Calculated properties

At the optPBE-vdW level, Na2HgSiS4 in I-42m shows a calculated minimum direct energy gap of 1.540 eV.